First-principles data

When the Cl-loss channel forming HfCl(OH)2⁻ in DEA to gaseous HfCl2(OH)2 is calculated with ωB97M-V//ωB97X-D3(BJ) (remark: not checked against measurements), the thermochemical threshold energy at 0 K is 4.61 eV.

We ran BEEF-vdW on rescaled rev-vdW-DF2 geometries on antisite titanium on the silicon sublattice of Ti5Si3 at 5.1 Å depth from the Si/Ti-terminated (0001) surface (remark: the same calculation in rev-vdW-DF2 missed its lab check on pure metals) and found that its substitution energy (Ti taken from solid Ti, Si returned to solid Si) is 3.03 eV.

When Al(CH3)2Cl adsorbed on Al/Co-terminated CoAl(110) precovered with 1.9 (EtCp) per nm² (lateral cell area: 1.6 nm²) is calculated with rev-vdW-DF2 (remark: this method missed its lab check on clean surfaces; the program warned about an electronic state; it may split as it lands), the adsorption energy (negative if bound) is -1.59 eV.

We ran PBEsol ΔSCF on r2SCAN geometries on an O atom (bonded to 2 Hf at 1.98 to 2.04 Å and 1 Ti at 2.22 Å; 2.2 Å into the amorphous HfO2 from the electrode's outer plane) in a stack of non-crystalline HfO2 confined between the (001) faces of two TiN electrodes (remark: atoms' shifts narrowly missed their lab check; one small model of the interface; the stack has a lower, rebuilt form; the shift's zero is unsure by a few tenths of an eV) and found that its core-level O 1s binding-energy shift (relative to the mean line 3 to 5.5 Å from the metal in the amorphous HfO2) is -0.31 eV, its initial-state part of the O 1s shift (relative to the mean line 3 to 5.5 Å from the metal in the amorphous HfO2) is -0.07 eV and its final-state (screening) part of the O 1s shift (relative to the mean line 3 to 5.5 Å from the metal in the amorphous HfO2) is -0.24 eV.

When In-doped stepped Mo(321) (one dopant atom on the Mo site 0.7 Å below the surface) is calculated with rev-vdW-DF2 (remark: this method missed its lab check on pure metals; run without spin, though it may be magnetic), the substitution energy (In taken from gaseous InH3 minus 3/2 H2, Mo returned to solid Mo) is -3.12 eV and the segregation energy (from the like site 4.0 Å deep, negative if this site is favored) is -2.05 eV.

When the reaction HfCp(NMe2)3 → C11H22HfN3* + H* (by C-H scission; HfCp(NMe2)3 = (cyclopentadienyl)tris(dimethylamido)hafnium) at a full inhibitor layer of iodoethane (bound by EtI → C2H5* + I*; 2.7 per nm²), less one molecule per cell, on Cu(111) (clean surface) (slab cell with a surface area of 1.48 nm²) is calculated with rev-vdW-DF2//r2SCAN+rVV10 (remark: not checked against measurements; a product has no bond to the surface, and might desorb), the reaction energy (from the separated reactants to the adsorbed products) is -0.42 eV.

We ran transition-state theory on rev-vdW-DF2//r2SCAN+rVV10 on the reaction Ge2H6(g) → GeH3* + GeH3* (dissociative adsorption; GeH3 goes to the Ge atom and GeH3 to the Si atom) at two neighbouring rebonded atoms at a step's foot (bare Si and bare Ge) on otherwise hydrogen-terminated Si(001) 2x1 surface with rebonded SB-type steps (lateral cell area of 4.73 nm²) (remark: r2SCAN+rVV10 missed its lab check on barriers) and found that its log10 of the rate of crossing the barrier in s⁻¹ (from the gas at 1 Torr, per free site, 400 °C) is 3.2, its log10 of the rate of crossing the barrier in s⁻¹ (from the gas at 1 Torr, per free site, 600 °C) is 2.9, its log10 of the rate of crossing the barrier in s⁻¹ (from the gas at 1 Torr, per free site, 800 °C) is 2.7, its log10 of the rate of crossing the barrier in s⁻¹ (from the gas at 1 Torr, per free site, 1000 °C) is 2.6, its log10 of the rate constant of crossing the barrier in s⁻¹ (from the adsorbed state, 400 °C) is 8.5 and its log10 of the rate constant of crossing the barrier in s⁻¹ (from the adsorbed state, 600 °C) is 9.4.

When aqueous Si-N scission with the HF/H3O⁺ pair as the etchant (Si(NH2)3-N(CH3)SiH3 cluster for SiCN) (3 more waters included explicitly, 1 mol dm⁻³ etchant with its components already associated, proceeds associatively, not by the lowest path found) is calculated with r2SCAN-D4/SMD//B3LYP-D4 (remark: this method missed its lab check; ωB97M-V's Si-N barriers are far below those from measured etch rates), the Gibbs energy barrier at 25 °C (largest rise from the reactants or any minimum reached first) is 42.7 kJ/mol.

When an O atom (neighbours Ga at 1.89 Å (which has 4 O), Zn at 1.96 Å (4 O), Zn at 1.99 Å (4 O), Zn at 2.00 Å (4 O)) in amorphous InGaZnO4 (defect-free, quenched sample 6, 1 eV broadening, energy scale calibrated to ZnO's measured peak) is calculated with r2SCAN with half a core hole (remark: such values missed their lab check; a learned potential made the glass), the onset of the O K-edge absorption (where the cross-section reaches 0.25 Mb) is 533.17 eV, the centroid of the O K-edge absorption (over 528 to 548 eV) is 539.14 eV, the peak energy of the O K-edge absorption (1st of 2 peaks) is 536.1 eV and the peak energy of the O K-edge absorption (2nd of 2 peaks) is 544.0 eV.

When the C–vacancy complex (C_S–Va_S) in 2H-MoS2 (2H polytype, at the measured lattice, charge 0, atom: Mo with 1 C at 1.96 Å and 4 S at 2.38 Å, 2.0 Å from the defect) is calculated with PBEsol ΔSCF on r2SCAN geometries (remark: such values missed their lab check, which had only other elements), the core-level Mo 3d binding-energy shift (relative to the perfect crystal) is -0.21 eV.

When Ge incorporated on the In sublattice (Ge_In) in zincblende InSb is calculated with DD-RSH-CAM (remark: this method missed its lab check), the highest stable charge is 1 e and the lowest stable charge is 0.00 e.

When initially bare AlN(10-10), after adsorbing 2.2 Cl per nm² (0.93 nm² cell) is calculated with r2SCAN+rVV10 (remark: from a provisional projection), the mean ICOHP of the intact back bonds to N before the modification (surface Al bonded to 1 Cl of the added atoms) is -6.41 eV and the mean ICOHP of the intact back bonds to N after the modification (surface Al bonded to 1 Cl of the added atoms) is -5.72 eV.

When the gas-phase dissociative electron attachment e⁻ + Hthd → thd + H⁻ (parent molecule: 2,2,6,6-tetramethyl-3,5-heptanedione (enol), thd: the neutral radical of the 2,2,6,6-tetramethyl-3,5-heptanedionato ligand) is calculated with PBE0-D3(BJ)//ωB97X-D3(BJ) (remark: not checked against measurements), the thermochemical threshold energy at 0 K is 3.52 eV.

When SiH3(NMe2) adsorbed on bare TiN(111), ending in Ti (molecularly adsorbed at 1.08 per nm²) is calculated with vdW-DF2 (remark: the same calculation in r2SCAN+rVV10 missed its lab check; at best metastable, as a reacted form is lower in r2SCAN+rVV10), the adsorption energy (negative if bound) is -2.36 eV.

When the etch step (*O)2Si(OH)2 + H2O(g) → (*O)Si(OH)3 + *OH (H2O breaking the Si-O back bond; once the site has reacted with 1 H2O) on α-cristobalite SiO2(101) with 4.9 single silanols per nm² (1.63 nm² cell) is calculated with r2SCAN+rVV10, the length of the new Si-O bond in the product is 1.62 Å and the length of the new O-H bond in the product is 0.96 Å.

When the reaction Si2H6(g) → SiH3* + SiH3* (dissociative adsorption; SiH3 goes to the Si atom and SiH3 to the Sn atom) at the two atoms of one dimer (bare Si and bare Sn) on H-terminated Si(001)-(2×1) except at the reaction site (lateral cell area of 2.36 nm²) is calculated with transition-state theory on rev-vdW-DF2//r2SCAN+rVV10 (remark: r2SCAN+rVV10 missed its lab check on barriers; one fragment hasn't reached its own site), the log10 of the rate of crossing the barrier in s⁻¹ (from the gas at 1 Torr, per free site, 400 °C) is 1.5, the log10 of the rate of crossing the barrier in s⁻¹ (from the gas at 1 Torr, per free site, 600 °C) is 1.6, the log10 of the rate of crossing the barrier in s⁻¹ (from the gas at 1 Torr, per free site, 800 °C) is 1.6, the log10 of the rate of crossing the barrier in s⁻¹ (from the gas at 1 Torr, per free site, 1000 °C) is 1.7, the log10 of the rate constant of crossing the barrier in s⁻¹ (from the adsorbed state, 400 °C) is 8.8 and the log10 of the rate constant of crossing the barrier in s⁻¹ (from the adsorbed state, 600 °C) is 9.6.

When the gas-phase dissociative ionization e⁻ + AsH(tBu) → As(tBu) + H⁺ + 2 e⁻ is calculated with r2SCAN-D4//ωB97X-D3(BJ) (remark: not checked against measurements), the thermochemical threshold energy at 0 K is 16.51 eV.

We ran r²SCAN on an In atom (neighbours O at 2.08, 2.09, 2.23, 2.28, 2.30 and 2.38 Å; nearest metal In at 3.03 Å; 4.56 Å from the defect) at an O vacancy (charge +1; the missing O was bonded to 2 In and 1 Ga; nearest metals Ga at 1.9 Å, In at 2.7 Å, Ga at 3.0 Å, Ga at 3.2 Å and In at 3.2 Å) in amorphous In-Ga oxide (In:Ga = 1:2) (remark: not checked against measurements; a learned potential made the glass; it may ionize in a larger cell; this method's Ga and In couplings were 30 to 70% too small in two measured radicals; the isotropic part lacks core polarization; this form is never the stable one in HSE06) and found that its isotropic ¹¹⁵In hyperfine coupling is 91.6 MHz, its principal ¹¹⁵In hyperfine value (smallest in size) is 90.8 MHz, its principal ¹¹⁵In hyperfine value (middle in size) is 91.2 MHz and its principal ¹¹⁵In hyperfine value (largest in size) is 92.8 MHz.

When a Zn atom (bonded to 4 O; 3.28 Å from the defect) at an O vacancy holding one H (charge -1; as H on metal; the missing O was bonded to 2 In and 1 Ga; nearest metals Ga at 1.6 Å, In at 1.9 Å, In at 2.3 Å, In at 3.2 Å and Zn at 3.3 Å) in amorphous In-Ga-Zn oxide (In:Ga:Zn = 1:2:1) is calculated with LAK on r2SCAN geometries (remark: such values missed their lab check; a learned potential made the glass; metals trap two of the electrons, and in HSE06 such forms are almost never as stable as charge +1), the quadrupole coupling C_Q of ⁶⁷Zn is -22.8 MHz.

When ScRu6P4 (P-6m2) (r2SCAN structure) is calculated with r2SCAN + spin-orbit coupling + Boltzmann transport with a constant mean free path (remark: not checked against measurements), the transverse orbital magnetoresistance Δρ/ρ (averaged over three axes, with field times mean free path at 100 T nm) is 1.3 %, the transverse orbital magnetoresistance Δρ/ρ (averaged over three axes, with field times mean free path at 1000 T nm) is 46 %, the longitudinal orbital magnetoresistance Δρ/ρ (averaged over three axes, with field times mean free path at 100 T nm) is 0.72 % and the longitudinal orbital magnetoresistance Δρ/ρ (averaged over three axes, with field times mean free path at 1000 T nm) is 24 %.

When the vapor-phase conversion of WF6 and SiCl3 into WF5 and SiCl3F by an abstraction mechanism is calculated with transition-state theory with Eckart tunneling on r2SCAN-D4//ωB97X-D3(BJ) (remark: not checked against measurements; strong spin-orbit coupling is left out), the log10 of the rate constant in cm³ molecule⁻¹ s⁻¹ (100 °C, high-pressure limit) is -13.9, the log10 of the rate constant in cm³ molecule⁻¹ s⁻¹ (200 °C, high-pressure limit) is -14.0, the log10 of the rate constant in cm³ molecule⁻¹ s⁻¹ (300 °C, high-pressure limit) is -14.0 and the log10 of the rate constant in cm³ molecule⁻¹ s⁻¹ (400 °C, high-pressure limit) is -14.0.

When gaseous TiMe2⁻ (doublet, anion of: dimethyltitanium) is calculated with ωB97X-D3(BJ), the Ti-C distance (center to ligand) is 2.156 Å and the C-Ti-C angle is 128 degrees.

When [CrCl2(OH)3(H2O)]²⁻ in aqueous solution (octahedrally coordinated, quartet spin state) is calculated with ωB97M-V/SMD//B3LYP-D4 with no outer waters, the lowest Wiberg bond order from Cr to Cl is 0.34, the highest Wiberg bond order from Cr to Cl is 0.36, the lowest Wiberg bond order from Cr to hydroxide is 0.53, the highest Wiberg bond order from Cr to hydroxide is 0.57 and the Wiberg bond order from Cr to water is 0.20.

We ran GGA-PBEsol on randomly placed B atoms on Si sites in TiSi2 (Fddd) (2.9 per 100 lattice sites, or 4% of the Si sites) and found that its shortest distance from B to the nearest B is 2.85 Å, its shortest distance from B to the nearest Ti is 2.36 Å, its shortest distance from B to the nearest Si is 2.02 Å, its shortest distance from Ti to the nearest Ti is 2.97 Å, its shortest distance from Ti to the nearest Si is 2.43 Å and its shortest distance from Si to the nearest Si is 2.41 Å.

We ran scalar-relativistic ωB97M-V on the isolated neutral P–Ga diatomic system (lowest-energy state found, with respect to the isolated atoms) (remark: not checked against measurements) and found that its interaction energy (0.5 Å apart) is 913.1 eV, its interaction energy (0.6 Å apart) is 517.8 eV, its interaction energy (0.7 Å apart) is 290.5 eV, its interaction energy (0.8 Å apart) is 169.6 eV, its interaction energy (0.9 Å apart) is 104.0 eV and its interaction energy (1 Å apart) is 66.22 eV.

We ran HSE06 on r2SCAN+rVV10 geometries on In-doped wurtzite GaN with In on 8.33% of cation sites ((0001) growth plane, -2% biaxial strain, disorder represented by a single quasi-random Ga44In4N48 supercell) (remark: this method missed its lab check) and found that its computed band gap (counting any defect levels) is 3.0 eV.

When the C54 TiSi2(001) / 2.6 O atoms per nm² / bcc Mo(110) junction (stack reads bottom to top, 4-to-11 surface-cell matching with strain ≤ 2%, crystal-to-crystal rotation of close-packed rows 13°, lattice constants a < b < c) is calculated with RPBE (remark: the same calculation in r2SCAN missed its lab check; an idealized interface), the work of separation (at the weakest cut) is 1.71 J/m².

We ran ωB97M-V//ωB97X-D3(BJ) on gaseous AlH(NiPr2) (name: (diisopropylamido)hydridoaluminium) and found that its Al 3p share of the orbital emptied by vertical ionization is 44 %, its Al 3s share of the orbital emptied by vertical ionization is 29 %, its H 1s share of the orbital emptied by vertical ionization is 12 %, its N 2p share of the orbital emptied by vertical ionization is 4 %, its share of the orbital emptied by vertical ionization that lies outside the free atoms' occupied shells is 6 % and its root-mean-square radius of the orbital emptied by vertical ionization is 1.8 Å.

We ran B3LYP-D4/C-PCM on the first transition state in the aqueous oxidation of the Si-Si bond of Si(SiH3)(OH)2-SiH3 (a cluster model of silicon) by HO2⁻ (3 further explicit waters, etchant at 1 mol/L, multistep oxidation; at this point: Si-O forms) and found that its Si-Si distance (bond to the leaving group) is 2.346 Å, its magnitude of the imaginary frequency is 63 cm-1, its Si-O distance (forming bond) is 2.311 Å and its angle between the forming bond and the bond to the leaving group is 77 degrees.

We ran harmonic transition-state theory on RPBE//rev-vdW-DF2 on the reaction CHCO* → CHC* + O* on Pt(111) and found that its log10 of the forward rate constant in s⁻¹ (200 °C) is -20.9, its log10 of the forward rate constant in s⁻¹ (300 °C) is -15.0, its log10 of the forward rate constant in s⁻¹ (400 °C) is -10.9 and its log10 of the backward rate constant in s⁻¹ (300 °C, per site at unit coverages) is 2.4.

When an O atom (neighbours Zn at 1.90 Å (which has 3 O), Zn at 1.95 Å (4 O), In at 2.14 Å (6 O); 2.79 Å from the defect) at an O vacancy (charge +1; the missing O was bonded to 1 In and 3 Zn; nearest metals Zn at 1.7 Å, Zn at 1.7 Å, Zn at 1.9 Å, In at 2.4 Å and Ga at 3.6 Å) in amorphous In-Ga-Zn oxide (In:Ga:Zn = 1:1:4) is calculated with HSE06 on r2SCAN geometries (remark: not checked against measurements; a learned potential made the glass; this form is never the stable one in HSE06), the isotropic ¹⁷O hyperfine coupling is -66.9 MHz, the principal ¹⁷O hyperfine value (smallest in size) is -52.3 MHz, the principal ¹⁷O hyperfine value (middle in size) is -52.7 MHz and the principal ¹⁷O hyperfine value (largest in size) is -95.7 MHz.

We ran HSE06 (relaxed in HSE06) on two H trapped at one O vacancy in amorphous In–Ga–Zn–O with an In:Ga:Zn cation ratio of 1:3:6 (avg. over sites) (remark: a learned potential made the glass; not checked against measurements; a larger cell would probably lower r2SCAN's barrier at some sites) and found that its lowest single-hop barrier (charge 0, from two H on metals to H2) is 1.35 eV.